First-principles data

Q: What does GGA-PBEsol give for the band of the Si-Cl stretch of Cl bonded to Si (one mode per cell) at the reacting site before the step Cl* + H* → HCl(g) (at the two atoms of one dimer (Si-Cl and Si-H)) on (2×1)-reconstructed Si(001) with all other surface sites left bare (slab model with a cell area of 2.4 nm²)?
A: The average length of the stretching bonds is 2.084 angstrom.

Q: What does GGA-PBEsol give for the band of the O-H stretch of weakly hydrogen-bonded OH bonded to Si (the higher in wavenumber of 2 such; one mode per cell) at the reacting site before the step O-HfBr3* + H → O-HfBr2* + HBr (earlier: HfBr4 binds at O-H and loses Br as HBr) on α-cristobalite SiO2(101) with 4.9 single silanols per nm² (1.6 nm² cell)?
A: The average length of the stretching bonds is 0.981 angstrom.

Task: estimate the GGA-PBEsol result for the band of the Si-H stretch of SiH bonded to three Ru (one mode per cell) at the reacting site after the step SiH3* → SiH2* + H* (earlier: SiH4 dissociates at its bond to H) on clean Ru(0001) (slab model with a cell area of 1.0 nm²) (remark: other bonds also changed, which the equation doesn't show; the product may have lower forms).
Answer: average length of the stretching bonds 1.506 angstrom

Q: What does rev-vdW-DF2 give for the band of the O-H stretch of hydrogen-bonded OH bonded to two Hf (the lower in wavenumber of 2 such; one mode per cell) at the reacting site after the step O-H* + O-HfCl3* → (O)2HfCl2* + HCl (earlier: HfCl4 binds at O-H and loses Cl as HCl) on amorphous HfO₂ slab bearing 6.7 OH per square nanometer of surface (slab model with a cell area of 1.2 nm²) (remark: one small patch, and a learned potential made the glass; the product may have lower forms)?
A: The average length of the stretching bonds is 0.986 angstrom.

Q: What does rev-vdW-DF2 give for the band of the Si-N stretch of NH2 bonded to Si (3 modes per cell) at the reacting site before the step N-H* + Hf(NMe2)4 → N-Hf(NMe2)3* + HNMe2 on a-Si₃N₄ with 4.3 NH₂ sites/nm² and 4.3 NH sites/nm² (slab model with a cell area of 1.2 nm²) (remark: one small patch, and a learned potential made the glass)?
A: The average length of the stretching bonds is 1.737 angstrom.